First-principles data

Compound  Space group  Case  Theory  Remark  Vacuum work function [eV]
ordered HfAs0.5P0.5  P63/mmc  (11-20)-oriented surface, 9.2 Å film  LDA  -  4.25
IrCo4Ag3  P3m1  (11-20)-oriented surface, 4.0 Å film  BLYP  -  3.87
Y4ScSb5  -  thin film exposing the (100) face, about 14 Å thick ({310} on the underlying cubic axes)  N12  -  3.79
PtCu3  I4/mmm  (100)-oriented surface, 9.3 Å film  PBEsol  -  4.99
TiCoAl  Cmcm  (110)-oriented surface, 10.9 Å film  r²SCAN  -  3.48
VGe2 (vanadium digermanide)  P6222  (11-20)-oriented surface, 4.0 Å film  r²SCAN  -  4.56
LaScPd2Ga2  -  thin film exposing the (10-10) face, about 12 Å thick  HSE06  -  4.37
TaNb2Si2  P4/mbm  (101)-oriented surface, 12.3 Å film  rev-vdW-DF2  -  4.15
InSb2Se  R3m  two-dimensional (2D) nanosheet, 1 layer  LDA  doubtful  5.53
AgCu9  Pmmm  (110) surface, 4.2 Å film  r²SCAN  -  4.76
Ca2Pd2Bi  C2/c  (010)-oriented surface, 11.3 Å film  vdW-DF  -  3.19
Y2GaTe  Cmcm  (001)-oriented surface, 8.2 Å film  HISS  -  3.24
UOs2  P63/mmc  (10-10)-oriented surface, 14.0 Å film  r²SCAN  -  3.94
MoCo2Pt  I-4m2  (100)-oriented surface, 7.3 Å film  BLYP  -  4.06
YZnNiGe2  I-4m2  (100) surface, 8.0 Å film  BEEF-vdW  -  4.20
Ti2Ge  I4/mcm  (101) surface, 15.6 Å film  PBEsol  -  3.72
Y5Ag  P4/mmm  (110)-oriented surface, 10.0 Å film  WC  -  2.91
Zr2V3Ru  P63/mmc  (10-10)-oriented surface, 9.0 Å film  PBEsol  -  3.69
ordered BeSn0.5Si0.5P2  I-4  (100)-oriented surface, 7.8 Å film  PBEsol  -  4.94
Mg2ZrIr3  Cmmm  (010)-oriented surface, 20.1 Å film  LDA  -  4.72
Zr4NbC4  I4/m  (001) surface, 7.0 Å film  r²SCAN+SOC  -  3.60
CaFeIrP2  I-4m2  (100)-oriented surface, 7.8 Å film  r²SCAN  doubtful: the cells may differ in a second way, such as a distortion that only some of them made, so their differences needn't come from the stated change  4.10
AgAl7  R-3m  (11-20)-oriented surface, 7.2 Å film  PBEsol  -  4.09
ordered Ba0.5Sr0.25Ca0.25  F-43m  (110)-oriented surface, 16.6 Å film  r²SCAN  -  2.57
Mn6Co5Ni  Immm  (001)-oriented surface, 18.0 Å film  HISS  doubtful: the cells may be in different spin or electronic states, so their differences needn't come from the stated change  4.12
Ta3Mo  P4/nmm  (100)-oriented surface, 9.7 Å film  r²SCAN  -  3.80
NbMo2Se4Te2  -  neutral Te-on-Se antisite (Te_Se) (next to 2 Mo and 1 Nb) in a sheet, 27-atom cell  r²SCAN  doubtful  5.25
CaPtSi  Pnma  (010) surface, 8.7 Å film  r²SCAN+SOC  -  3.44
Au2Cu2Sn  P4/mbm  (100)-oriented surface, 6.9 Å film  r²SCAN  doubtful  4.25
NaZrS2  R-3m  (11-20)-oriented surface, 9.1 Å film  LDA  -  3.51
NiAl12  Im-3  (001)-oriented surface, 3.7 Å film  PBEsol  -  4.05
Co4Pt3Pd2Ni  P4/mmm  (110)-oriented surface, 3.8 Å film  PBEsol  -  5.21